Q: What does DFT-r2SCAN give for Be2GeO4 (Pnnm, no. 58)?
A: The r²SCAN fraction of the positive part of CTE(300 K) compensated by modes with γi < 0 is 0.00 % and the αV/3 at room temperature (r2SCAN, full QHA) is 7.8 ×10⁻⁶ K⁻¹.

Q: What does DFT-r2SCAN give for La3AlO6 (Cmc21)?
A: The r²SCAN fraction of the positive part of CTE(300 K) compensated by modes with γi < 0 is 0.00 % and the αV/3 at room temperature (r2SCAN, full QHA) is 9.7 ×10⁻⁶ K⁻¹.